Calculated properties

- ZrN in Fm-3m, in tension along [210], other stresses relaxed: r2SCAN (remark: this method missed its lab check) ideal tensile strength (first maximum of the true stress) 32.1 GPa, theoretical strength as a fraction of the modulus of elasticity E 0.081
- clean Mo(110) surface, one impact of a neutral 25 eV Ne atom, incidence: normal, impact parameters: 0.87 Å (first-layer Mo) and 0.84 Å (Mo, 2.1 Å deep), slab temperature: 0 K, depth origin: topmost host atom, positive downward: r2SCAN molecular dynamics (remark: one trajectory, not a mean) depth of the impinging particle after 33.5 fs of simulation time -1.02 Å, depth of the impinging particle after 45.8 fs of simulation time -1.93 Å, depth of the impinging particle after 51.4 fs of simulation time -2.42 Å, depth of the impinging particle after 57 fs of simulation time -2.93 Å, depth of the impinging particle after 68.1 fs of simulation time -3.94 Å
- C in Fd-3m, Be on C's site next to O on C's site, net spin 0 μB at charge 0 and 1 μB at charge -1: r2SCAN (remark: such values missed their lab check) PL band width W(0 K) for hole capture by the -1 state 0.31 eV
- a-InGaZnO (In:Ga:Zn = 3:1:2), H atom (neighbours Ga at 1.73 Å (which has 4 O), In at 1.92 Å (4 O), In at 2.35 Å (6 O); nearest O at 2.28 and 2.37 Å) at interstitial H (charge -1; as H on metal; nearest metals Ga at 1.7 Å, In at 1.9 Å, In at 2.3 Å, Zn at 3.2 Å and Ga at 3.5 Å): HSE06 on r2SCAN geometries (remark: such values missed their lab check, which had only other elements; a learned potential made the glass; usually not the lowest form at this charge) ²H quadrupole coupling constant C_Q -0.043 MHz, η (EFG) 0.87
- Zr site occupied by Ti in a stack of amorphous ZrO₂ between two TiN(001) contacts with an extra 5.2 O per nm², 2.3 Å from the outermost atomic plane of the electrode at interface 1, coordinated by 1 N and 6 O, 8.6×10¹³ cm⁻²: LAK (remark: one site in one model; includes a wider rearrangement of the stack; only its sign was checked against measurements) change in electron barrier height, ΔΦ_B,n (positive = higher EWF) 0.03 eV
- (100) facet of LiF, ligand transfer F* + SiCl4 → Cl* + SiFCl3, which hands Cl to a top Li atom (originally bonded to 5 F), 1.18 nm² slab cell: HSE06-D3(BJ)//r2SCAN+rVV10 (remark: r2SCAN+rVV10 missed its lab check on barriers; a higher saddle may lie on the way; a lower path may exist; the saddle covers only a later part of the step) ΔE‡ relative to the adsorbed state 0.93 eV, apparent activation barrier relative to the separated reactants 0.28 eV, overall activation energy with desorption included, taken as the largest climb from any state to a later one 0.93 eV
- Si–O bond cleavage by aqueous F⁻ in the low-k organosilicate cluster model Si(CH₃)(OH)₂-OSiH₃, 1 M etchant, no further explicit water, associative path: LC-ωPBE-D3(BJ)/SMD//B3LYP-D4 (remark: this method missed its lab check; with so few waters the barrier may be far off) activation free energy at 25 °C (largest rise from the reactants or any earlier minimum) 42.5 kJ/mol, lg(k/s⁻¹) per bond from Eyring theory at 25 °C and c(etchant) = 1 mol/L 5.4
- AlCl₃(ad) → AlCl₂(ad) + Cl(ad) on Al/Rh-terminated RhAl(110) precovered with 11.9 × 10¹⁴ F atoms/cm², slab cell with a surface area of 1.01 nm²: rev-vdW-DF2 (remark: this method missed its lab check on clean surfaces' barriers; the surface itself rearranges; counts from the reactant's rearranged layer; may include a further rebuilding of the surface; any barrier to entering the layer is left out) E_TS relative to the gas-phase reactant -1.62 eV
- 4H-CSi in #186, pair made of a substitutional titanium impurity at the silicon site and a substitutional magnesium impurity at the silicon site, 4H polytype, charge -1, spin 1/2, on the quasi-cubic site of Si and the quasi-cubic site of Si, about C1 symmetry, nucleus: Si with 4 C at 1.85 to 1.88 Å, 1.85 Å from the atom with the most spin: PBEsol on HSE06 geometries atomic spin population (Voronoi partitioning) 0.006 electrons
- wurtzite GaN, pair made of a substitutional phosphorus impurity at the nitrogen site and a substitutional phosphorus impurity at the nitrogen site, defect charge 0, Cs point symmetry: r2SCAN mean P–Ga distance (defect P to 4 Ga neighbours) 2.196 Å, total spin magnetic moment 0 μB
- m-HfO₂, pair made of a copper interstitial defect and a substitutional silicon impurity at the hafnium site, +2 charge state, S = 1/2, symmetry close to C1: HSE06 sum of Cu atomic spin populations 0.68 electrons, sum of Hf atomic spin populations -0.01 electrons, sum of O atomic spin populations 0.33 electrons, sum of Si atomic spin populations 0.00 electrons
- H interstitial in amorphous In-Ga-Sn-O (In:Ga:Sn = 4:1:1), average over samples: DD-PBE0 + transition-state theory with r2SCAN prefactors (remark: a learned potential made the glass; the activation energy is too high, to judge by measurements on In-Ga-Zn oxides) base-10 logarithm of the defect diffusivity in cm²/s at 100 °C in the +1 charge state -19.6, base-10 logarithm of the defect diffusivity in cm²/s at 200 °C in the +1 charge state -15.8, base-10 logarithm of the defect diffusivity in cm²/s at 300 °C in the +1 charge state -13.2, base-10 logarithm of the defect diffusivity in cm²/s at 400 °C in the +1 charge state -11.5
- Ca-doped wurtzite Zn₀.₆₇Mg₀.₃₃O with Ca on 16.7% of cation sites, zero pressure, single Zn₂₄Mg₁₆Ca₈O₄₈ SQS realization, uniform (no nucleation or domain walls) switching through the layered hexagonal structure: HSE06 on r2SCAN+rVV10 geometries theoretical VBM–CBM gap (at the transition state) 3.57 eV
- Cu in #225, solute Pt on the (111) surface, substitutional Pt on an edge Cu site of the {100}-microfaceted (A) step of unreconstructed (557), terrace width 12.4 Å, Pt spacing 7.6 Å along the step: PBEsol (remark: converged only to about 0.04 eV) work function change relative to the clean surface 0.16 eV
- NTa in #189, ε polymorph, slip plane (011̄0), shear direction [0001], all other stresses zero: r2SCAN (remark: this method missed its lab check; in r2SCAN an instability sets in before the peak) theoretical shear strength at the first true-stress peak 32.0 GPa, normalized ideal shear strength τ_max/G 0.157
- amorphous ternary oxide containing indium and gallium in a mole ratio of 1 to 2, O atom (bonded to 3 In and 1 Ga; 3.47 Å from the defect) at interstitial H (charge +1; as a hydroxyl; nearest metals Ga at 2.3 Å, In at 2.7 Å, Ga at 3.1 Å, In at 3.3 Å and Ga at 3.3 Å): r2SCAN (remark: such values missed their lab check; a learned potential made the glass) C_Q(¹⁷O) 3.21 MHz, η (EFG) 0.86
- decomposition HCOOH* → HCO* + OH* at 1.3 (Cp) nm⁻² precoverage on Ru(0001), slab cell with a surface area of 1.59 nm²: optB88-vdW//rev-vdW-DF2 (remark: not checked against measurements; an adsorbed state may be short-lived) ΔE_rxn (species adsorbed separately) -0.53 eV
- subsurface interstitial B under the Al-terminated γ-TiAl(110) surface, indices of the four-atom cell, 1.5 B atoms/nm², most stable site up to 2.15 Å deep: r2SCAN+rVV10 on rescaled rev-vdW-DF2 geometries (remark: the same calculation in rev-vdW-DF2 missed its lab check on pure metals; the slab may have a lower magnetic state) formation energy of absorbed B from gas-phase BH₃ with 3/2 H₂(g) as by-product (negative means exothermic) -1.00 eV, energy relative to the adsorbed state B* -0.67 eV
- gaseous Te(OiPr)2, name: diisopropoxotellurium: PBE0-D3(BJ)//ωB97X-D3(BJ) (remark: not checked against measurements) vertical ionisation energy (VIE) 7.88 eV, ionization energy (adiabatic) 7.49 eV, EA_ad 1.24 eV, vertical detachment energy (VDE) of the anion 2.68 eV
- Pca2₁ HfO₂ with 18.8% Eu on cation sites, compensated by vacancies on 4.69% of O sites, zero external stress, one Hf₂₆Eu₆O₆₁ SQS supercell, one domain, index 1 for the long axis and 3 for the polar axis, pointing along P relative to fluorite: r2SCAN+rVV10 (remark: the polar phase is strongly distorted; a more distorted form of the stress-free polar phase is lower) clamped-ion elastic constant C33 428 GPa
- homogeneous gas reaction in which HfF₄ and SiH(CH₃)₃ swap ligands to yield HfHF₃ and SiF(CH₃)₃: r2SCAN-D4//ωB97X-D3(BJ) (remark: not checked against measurements) enthalpy barrier at 298 K with respect to the free reactants on the singlet potential energy surface 72.2 kJ/mol
- electron-induced heterolytic dissociation MnCl(CO)₃ → MnCl(CO)₂⁻ + CO⁺ in the gas phase: CCSD(T)//ωB97X-D3(BJ) (remark: not checked against measurements; some of this molecule's thresholds have a large triples correction; a ground state's spin is unsure) thermochemical onset at 0 K 13.53 eV
- AlN(101̄0) with coadsorbed NH₂ and H, one on each first-layer Al and N atom, respectively, C atom (bonded to 3 H and Al; C-Al 1.95 Å) of intact adsorbed AlMe2Cl, adsorbed at an areal density of 1.08/nm²: HSE06 ΔSCF on r2SCAN+rVV10 geometries (remark: not checked against measurements) C 1s BE shift from the vapor-phase Me2AlCl value for C with bonds to 3 H and Al -2.50 eV
- AlHCl2 adsorbed on Al-terminated Ni2Al3(10-11): RPBE//rev-vdW-DF2 (remark: the same calculation in rev-vdW-DF2 missed its lab check on binding energies) Gibbs adsorption energy within the harmonic approximation at 200 °C and 10 Pa -0.40 eV, Gibbs adsorption energy within the harmonic approximation at 300 °C and 10 Pa -0.14 eV, Gibbs adsorption energy within the harmonic approximation at 400 °C and 10 Pa 0.11 eV